First-principles data

La6NiPt2 (P21/c) was studied in r2SCAN, where its N(E_F) equals 0.92 per eV per atom.
Within r2SCAN, VW2Si6 (C222) is found to have a N(E_F) of 0.24 per eV per atom.
Within r2SCAN, ScTa2Fe9 (R-3m) is found to have a N(E_F) of 0.47 per eV per atom.
Sr2PtIn2 (C2/m) was studied in r2SCAN, where its N(E_F) equals 0.55 per eV per atom.
HfFeZn2 (Cmcm) was studied in r2SCAN, where its N(E_F) equals 0.60 per eV per atom.
Within r2SCAN, Ni6ZnGe (P-6m2) is found to have a N(E_F) of 0.71 per eV per atom.
L21 Cu2ZnAl (Fm-3m) was studied in r2SCAN, where its N(E_F) equals 0.17 per eV per atom.
MgV8O20 (Pm) was studied in r2SCAN+U+rVV10, where its N(E_F) equals 0.15 per eV per atom.
Within r2SCAN, SrAu5Sn2 (Immm) is found to have a N(E_F) of 0.34 per eV per atom.
Within r2SCAN, MgAg4Al3 (C2/m) is found to have a N(E_F) of 0.18 per eV per atom.
LaAgZn2 (F-43m) was studied in r2SCAN, where its N(E_F) equals 0.40 per eV per atom.
Ag5Cu3F12 (P-62m) was studied in r2SCAN+U, where its N(E_F) equals 0.28 per eV per atom.
YMg2Ga2 (I4/mmm) was studied in r2SCAN, where its N(E_F) equals 0.31 per eV per atom.
LaBC (P212121) was studied in r2SCAN, where its N(E_F) equals 0.31 per eV per atom.
HfZr4Ag (P4/mmm) was studied in r2SCAN, where its N(E_F) equals 1.12 per eV per atom.
Within r2SCAN, Mg3Pt2Ge3 (Cmcm) is found to have a N(E_F) of 0.29 per eV per atom.
Within r2SCAN, V8Ga4CN3 (P-3m1) is found to have a N(E_F) of 0.68 per eV per atom.
Within r2SCAN, TiCrB4 (P6/mmm) is found to have a N(E_F) of 0.29 per eV per atom.
Na2AcPaSe4 (P2/m) was studied in r2SCAN+rVV10, where its N(E_F) equals 0.28 per eV per atom.
Within r2SCAN, Cr3Ni (Cmmm) is found to have a N(E_F) of 0.68 per eV per atom.
Cr2FeC2 (Cmcm) was studied in r2SCAN, where its N(E_F) equals 0.58 per eV per atom.
Y2FeIn3 (P63/mmc) was studied in r2SCAN, where its N(E_F) equals 0.56 per eV per atom.
Within r2SCAN, Mg3Rh4B2 (P2/m) is found to have a N(E_F) of 0.30 per eV per atom.
V6NS2 (C2/m) was studied in r2SCAN, where its N(E_F) equals 0.71 per eV per atom.
Within r2SCAN, Y6SbP4 (Cmcm) is found to have a N(E_F) of 0.36 per eV per atom.
La4Ni2Zn3 (C2/m) was studied in r2SCAN, where its N(E_F) equals 0.79 per eV per atom.
Within r2SCAN, ZrVCo (Imma) is found to have a N(E_F) of 0.85 per eV per atom.
Within r2SCAN, MgPd4In (Cmmm) is found to have a N(E_F) of 0.34 per eV per atom.
BaSrPd2Al4 (Amm2) was studied in r2SCAN, where its N(E_F) equals 0.42 per eV per atom.
Ti4Ni3Zn (R-3m) was studied in r2SCAN, where its N(E_F) equals 0.89 per eV per atom.
Ba3Sr6Ca (P21/m) was studied in r2SCAN, where its N(E_F) equals 0.46 per eV per atom.
Within r2SCAN+rVV10, Zn2InSb2 (I4/mmm) is found to have a N(E_F) of 0.31 per eV per atom.